Computed values

Formula & Symmetry & System & Method & Remark & Specific surface energy [J/m²] \\
\hline
Ca$_{3}$N$_{2}$ (1 0 0) & #12 & slab thickness = 12.1 Å & r²SCAN+rVV10 & - & 1.06 \\
quaternary Heusler TiFeCoSn (1 1 0) & - & slab thickness = 8.5 Å & GGA-PBEsol & doubtful & 1.92 \\
Rb$_{2}$PdH$_{4}$ (1 0 0) & #136 & slab thickness = 8.7 Å & PET-OMAD-S (machine-learned potential) & - & 0.20 \\
MoFe$_{2}$Al (1 1 0) & #225 & slab thickness = 4.1 Å & EAM (force field) & not the ground state & 1.60 \\
TiPdAl (10$\bar{1}$0) & #194 & slab thickness = 7.7 Å & MACE-MPA-0 (machine-learned potential) & - & 1.76 \\
Cd$_{2}$HgO$_{3}$ (10$\bar{1}$0) & #166 & slab thickness = 5.9 Å & SevenNet-l3i5 (machine-learned potential) & - & 0.49 \\
ilmenite-type ZnGeO$_{3}$ (10$\bar{1}$1) & #148 & slab thickness = 8.2 Å & SevenNet-l3i5 (machine-learned potential) & - & 1.13 \\
ScAuAg (1 1 0) & #123 & slab thickness = 7.4 Å & r2SCAN meta-GGA & - & 1.19 \\
L12 Ni$_{3}$Al (3 1 1) & - & slab thickness = 4.2 Å & PBEsol+SOC & - & 2.64 \\
LaIrAl (0 1 0) & #62 & slab thickness = 8.5 Å & r²SCAN+SOC & doubtful: it includes the strain energy of another functional's geometry & 1.21 \\
Hf2PdH2 & I4/mmm & (101) surface, 9.2 Å film & PET-MAD-S 1.6 (machine-learned potential) & - & 2.07 \\
MgHgS2 & Pna21 & (010) surface, 12.2 Å film & r²SCAN+SOC & doubtful: it includes the strain energy of another functional's geometry & 0.40 \\
NbAuAl (11$\bar{2}$0) & #187 & slab thickness = 10.9 Å & HSE06 hybrid DFT & doubtful: it includes the strain energy of another functional's geometry & 1.78 \\
Rh$_{2}$WO$_{6}$ (0 0 1) & #136 & slab thickness = 4.5 Å & r²SCAN+SOC & - & 2.10 \\
CaHgBr$_{2}$ (11$\bar{2}$0) & #166 & slab thickness = 8.3 Å & DFT-LDA & - & 0.26 \\
KHSe$_{3}$ (1 0 0) & #2 & slab thickness = 6.3 Å & HISS & doubtful: it includes the strain energy of another functional's geometry & 0.09 \\
V$_{8}$Ni (1 0 0) & #139 & slab thickness = 13.0 Å & GGA-PBEsol & doubtful: the cells may be in different spin or electronic states, so their differences needn't come from the stated change & 3.23 \\
ordered InP$_{0.25}$As$_{0.75}$ (0 1 0) & #8 & slab thickness = 4.3 Å & SevenNet-0 (machine-learned potential) & - & 0.38 \\
YHfP$_{2}$ (11$\bar{2}$0) & #166 & slab thickness = 5.7 Å & r²SCAN+SOC & - & 1.67 \\
LaRhGa (11$\bar{2}$0) & #194 & slab thickness = 4.4 Å & GGA-PBEsol & - & 1.13 \\
CsLiSeO$_{4}$ (1 1 0) & #216 & slab thickness = 5.8 Å & r2SCAN meta-GGA & - & 0.22 \\
Ag$_{2}$HgGeSeTe$_{3}$ (0 1 0) & #8 & slab thickness = 4.4 Å & vdW-DF2 & doubtful: it includes the strain energy of another functional's geometry & 0.30 \\
RhCo$_{3}$ (0001) & #194 & slab thickness = 8.1 Å & r2SCAN meta-GGA & - & 2.08 \\
Nb$_{2}$Mo$_{3}$ (11$\bar{2}$0) & #166 & slab thickness = 9.0 Å & r2SCAN meta-GGA & - & 2.77 \\
TiTaW$_{2}$ (1 1 0) & #216 & slab thickness = 4.5 Å & r2SCAN meta-GGA & - & 2.71 \\
Pd2Au3Sn2 & C2/m & (100) surface, 9.2 Å film & r2SCAN meta-GGA & - & 0.86 \\
Sr$_{2}$AuBi (1 1 0) & #225 & slab thickness = 11.1 Å & PET-OMAD-S (machine-learned potential) & - & 0.48 \\
LaLuO3 & P3m1 & (11-20) surface, 3.7 Å film & GGA-PBEsol & - & 1.01 \\
LaBi2Sb2 & Cmcm & (001) surface, 9.5 Å film & HSE06 hybrid DFT & doubtful: it includes the strain energy of another functional's geometry & 0.28 \\
Zr$_{4}$AuAg (1 1 0) & #123 & slab thickness = 6.9 Å & GGA-PBEsol & - & 1.87 \\
TiMoN (1 1 0) & #109 & slab thickness = 7.4 Å & DFT-LDA & doubtful: it includes the strain energy of another functional's geometry & 3.08 \\
KCuO2 & Cmcm & (100) surface, 8.9 Å film & GAM & doubtful: it includes the strain energy of another functional's geometry & 0.27 \\